First-principles data

Formula  Case  Method  Remark  Result
near-interfacial Ga_i defect in an a-Al2O3/a-InGa3Zn2O8 stack  1.3 Å into the amorphous InGa3Zn2O8 from interface 1, bonded to 4 O at charge +3, bonded to 1 Ga + 3 O at charge +1  hybrid DFT (HSE06)  one site in one model; the defect moves or rebonds away from this site; this method missed its lab check  a_iso (69Ga, atom with the most spin, q = +2) 3082.8 MHz
N vacancy with added H near the SiO2/GaN(1-100) interface  0.5 Å deep in GaN, measured from interface 1  hybrid DFT (HSE06)  one site in one model; the passivant doesn't stay bonded at the defect; this method missed its lab check  a_iso (69Ga, atom with the most spin, q = -1) 1598.5 MHz
C on O's site with added H near the interface of amorphous HfO2 on amorphous InGaZnO4  6.7 Å into the amorphous InGaZnO4 from interface 1  hybrid DFT (HSE06)  one site in one model; the passivant doesn't stay bonded at the defect; its depth differs with its charge; this method missed its lab check  a_iso (69Ga, atom with the most spin, q = +4) 2376.5 MHz